DFT results

formula & symmetry & theory & result \\
\hline
PuCuRbTe2Se & P2_1/m & r2SCAN+rVV10 & DOS-weighted average of E − EF over occupied Se 4p states -2.56 eV \\
Bi3Te2Se & P-3m1 & r2SCAN+rVV10 & DOS-weighted average of E − EF over occupied Te 5p states -3.03 eV; selenium 4p occupation number per atom 4.4; DOS-weighted average of E − EF over occupied Se 4p states -3.14 eV \\
Rh7Yb4As6 & Im-3m & r2SCAN & DOS-weighted average of E − EF over occupied As 4s states -11.98 eV; arsenic 4p occupation number per atom 3.4; DOS-weighted average of E − EF over occupied As 4p states -4.25 eV \\
La6As2PSe3 & C2/m & r2SCAN+rVV10 & DOS-weighted average of E − EF over occupied As 4p states -2.57 eV; phosphorus 3p occupation number per atom 3.8; DOS-weighted average of E − EF over occupied P 3p states -2.67 eV; selenium 4p occupation number per atom 4.5; DOS-weighted average of E − EF over occupied Se 4p states -4.18 eV \\
Y6GeP2S3 & C2/m & r2SCAN & DOS-weighted average of E − EF over occupied P 3p states -3.28 eV; sulfur 3p occupation number per atom 4.7; DOS-weighted average of E − EF over occupied S 3p states -5.04 eV \\
SnGeAsP & P3m1 & r2SCAN+rVV10 & DOS-weighted average of E − EF over occupied Ge 4p states -4.28 eV; arsenic 4s occupation number per atom 1.7; DOS-weighted average of E − EF over occupied As 4s states -11.19 eV; arsenic 4p occupation number per atom 3.5; DOS-weighted average of E − EF over occupied As 4p states -3.72 eV; phosphorus 3p occupation number per atom 3.6 \\
SnY2CaC & P4/mmm & r2SCAN & DOS-weighted average of E − EF over occupied C 2p states -1.62 eV \\
Ho5Ge3C & P63/mcm & r2SCAN & DOS-weighted average of E − EF over occupied C 2p states -1.75 eV \\
Sn2PbAs2 & R-3m & r2SCAN+rVV10 & DOS-weighted average of E − EF over occupied Sn 5p states -3.92 eV; arsenic 4s occupation number per atom 1.6; DOS-weighted average of E − EF over occupied As 4s states -11.04 eV; arsenic 4p occupation number per atom 3.6; DOS-weighted average of E − EF over occupied As 4p states -3.30 eV \\
Cs2NaGeSb2 & Ibam & r2SCAN+rVV10 & DOS-weighted average of E − EF over occupied Sb 5s states -8.87 eV; antimony 5p occupation number per atom 4.1; DOS-weighted average of E − EF over occupied Sb 5p states -2.03 eV \\
TiInPdTe3 & P2_1/m & r2SCAN+rVV10 & DOS-weighted average of E − EF over occupied Ti 3d states -1.95 eV; tellurium 5s occupation number per atom 1.8; DOS-weighted average of E − EF over occupied Te 5s states -11.43 eV; tellurium 5p occupation number per atom 4.3; DOS-weighted average of E − EF over occupied Te 5p states -3.02 eV \\
Cu2GeTe3 & Fdd2 & r2SCAN+rVV10 & DOS-weighted average of E − EF over occupied Te 5s states -12.07 eV; tellurium 5p occupation number per atom 4.4; DOS-weighted average of E − EF over occupied Te 5p states -3.69 eV \\
CuLa2Te4 & P2_1/m & r2SCAN+rVV10 & DOS-weighted average of E − EF over occupied Te 5s states -11.57 eV; tellurium 5p occupation number per atom 4.5; DOS-weighted average of E − EF over occupied Te 5p states -3.20 eV \\
PbAg2Cl6 & C2/c & r2SCAN+rVV10 & DOS-weighted average of E − EF over occupied Cl 3p states -2.46 eV \\
YbNaCs2I6 & Fm-3m & r2SCAN+rVV10 & DOS-weighted average of E − EF over occupied I 5p states -1.22 eV \\
Y2TeS & R3m & r2SCAN+rVV10 & DOS-weighted average of E − EF over occupied S 3p states -5.79 eV \\
EuZn2P2 & P-3m1 & r2SCAN & DOS-weighted average of E − EF over occupied P 3p states -3.67 eV \\
UAs2 & P4/nmm & r2SCAN & DOS-weighted average of E − EF over occupied As 4p states -2.70 eV \\
Y6SbP2S3 & C2/m & r2SCAN & DOS-weighted average of E − EF over occupied P 3p states -3.41 eV; sulfur 3p occupation number per atom 4.7; DOS-weighted average of E − EF over occupied S 3p states -5.18 eV \\
GaY4PTe2 & P2/m & r2SCAN+rVV10 & DOS-weighted average of E − EF over occupied P 3p states -2.95 eV; tellurium 5s occupation number per atom 1.6; DOS-weighted average of E − EF over occupied Te 5s states -12.08 eV; tellurium 5p occupation number per atom 4.5; DOS-weighted average of E − EF over occupied Te 5p states -3.69 eV \\
TiNiSi-type PdYbSb & - & r2SCAN & DOS-weighted average of E − EF over occupied Sb 5s states -9.97 eV; antimony 5p occupation number per atom 3.5; DOS-weighted average of E − EF over occupied Sb 5p states -3.19 eV \\
Y6Ge2SbTe3 & C2/m & r2SCAN+rVV10 & DOS-weighted average of E − EF over occupied Sb 5s states -9.78 eV; antimony 5p occupation number per atom 3.9; DOS-weighted average of E − EF over occupied Sb 5p states -2.80 eV; tellurium 5s occupation number per atom 1.7; DOS-weighted average of E − EF over occupied Te 5s states -12.27 eV; tellurium 5p occupation number per atom 4.6 \\
SnLa4As2Te & P2/m & r2SCAN+rVV10 & DOS-weighted average of E − EF over occupied Te 5s states -11.51 eV; tellurium 5p occupation number per atom 4.4; DOS-weighted average of E − EF over occupied Te 5p states -3.24 eV \\
UCr2Na3S6 & C2/m & r2SCAN & DOS-weighted average of E − EF over occupied S 3p states -4.06 eV \\